Simulation summary

formula; symmetry; case; method; ΔE for CO2 release [eV per molecule]; relative mass loss Δm/m0 for the first CO2 release step [%]
KAl(CO3)2; R-3; species: CO2; r²SCAN+rVV10; 0.91; 35.5